rutile O2Sn [P42/mnm], +3% (100) biaxial strain; HSE06 hybrid DFT (remark: without LO-TO splitting); highest zone-center phonon 750 cm⁻¹; vs experiment: unstrained O2Sn (rutile, P42/mnm): highest zone-centre phonon = 782 cm⁻¹ (single crystal, B2g, Raman active)
HgSTe3Zn3 [R3m], fixed HgCd3STe3 cell; PET-OMAD-S+D3(BJ) (machine-learned potential) (remark: without LO-TO splitting); highest zone-center phonon 266 cm⁻¹
intermetallic NbMo2Al [Ama2]; DFT (PBEsol) (remark: without LO-TO splitting); highest zone-center phonon 338 cm⁻¹
AlAsIn2Sb2 [P3m1], -1% (0001) biaxial strain; DFT (PBEsol) (remark: without LO-TO splitting); highest zone-center phonon 336 cm⁻¹
Ag2CdSe3SiTe [Cm], +1.5% (100) biaxial strain; r2SCAN meta-GGA (remark: without LO-TO splitting); highest zone-center phonon 390 cm⁻¹
intermetallic NbZn2Ag [P4/mmm]; DFT (PBEsol) (remark: without LO-TO splitting); highest zone-center phonon 217 cm⁻¹
titanium nickel phosphide (TiNi2P2) [I4/mmm]; DFT (PBEsol) (remark: without LO-TO splitting); highest zone-center phonon 546 cm⁻¹
CoB2O4 [C2/c]; HSE06 hybrid DFT (remark: not the ground state; doubtful: the run may have ended in a false, metastable or unconverged electronic or spin state; without LO-TO splitting); highest zone-center phonon 1132 cm⁻¹
MoAs2 [C2/m], at 5 GPa; r2SCAN meta-GGA (remark: without LO-TO splitting); highest zone-center phonon 322 cm⁻¹
CaO3 [Aea2]; DFT-LDA (remark: without LO-TO splitting); highest zone-center phonon 935 cm⁻¹
NiAs-type PtSn [P63/mmc], +1.5% biaxial strain in the (0001) plane; HISS (remark: without LO-TO splitting); highest zone-center phonon 202 cm⁻¹
cadmium mercury zinc telluride (Cd2HgZn3Te6) [P3m1]; DFT (PBEsol) (remark: without LO-TO splitting); highest zone-center phonon 192 cm⁻¹